Simulation summary

CoPdOSe (R3m), (11-20) surface, 4.8 Å film by GGA-PBE => workfunction 5.03 eV